Within HSE06, C on N's site next to interstitial H in Si2N2O (Cmc21) (charge -1, spin 1/2, about C1 symmetry, nucleus: Si with 1 O at 1.64 Å, 3 N at 1.74 to 1.84 Å and 1 H at 1.80 Å, 1.8 Å from the atom with the most spin) (remark: this charge is never the stable one) is found to have an integrated spin magnetization in the atom's Voronoi volume of 0.057 electrons, a net s-electron spin within the atom's projector augmented-wave sphere of 0.008 electrons, a N$_p$↑ − N$_p$↓ in the atom's PAW sphere of 0.031 electrons and an integrated d spin density inside the atomic PAW sphere of 0.022 electrons.
An Al–vacancy defect pair (Al$_{\mathrm{Sn}}$–V$_{\mathrm{O}}$) in rutile SnO$_2$ (charge +2, spin 1/2, about Cs symmetry, nucleus: Sn with 6 O at 2.04 to 2.08 Å, 4.63 Å from the atom with the most spin) was studied in r2SCAN on HSE06 geometries, where its integrated spin magnetization in the atom's Voronoi volume equals -0.001 electrons.